crystal & symmetry & case & method & remark & result \\
\hline
V-W compound V8W & I4/mmm, tetragonal & - & HSEsol & - & mean density of states in a window of roughly ±0.2 eV centred on E_F 1.124 states/eV per atom \\
Sr6Zn5Al & Cmmm & (100) surface, 8.1 Å film & PBEsol & - & mean density of states in a window of roughly ±0.2 eV centred on E_F 0.942 states/eV per atom \\
cobalt manganese sulfide (CoMnS3) & P21/m, monoclinic & (010) surface plane, 6.5 Å thick & LDA & doubtful & mean density of states in a window of roughly ±0.2 eV centred on E_F 0.785 states/eV per atom; spin polarization around the Fermi energy -0.75 %; highest spin moment of any atom 1.433 μ_B \\
Ta-Cr compound Ta8Cr & I4/mmm, tetragonal & (110) surface plane, 6.9 Å thick & r2SCAN & - & mean density of states in a window of roughly ±0.2 eV centred on E_F 1.248 states/eV per atom \\